First-principles data

Mg3Y6Cu2Ni [Cmmm] by PET-OMat-S (machine-learned potential) (remark: without LO-TO splitting) -> top zone-centre optical mode 230 cm⁻¹
ZrMo3S4Se2Te2 [P1] by DFT-LDA -> mean density of states in a window of roughly ±0.4 eV centred on EF 0.592 states/eV per atom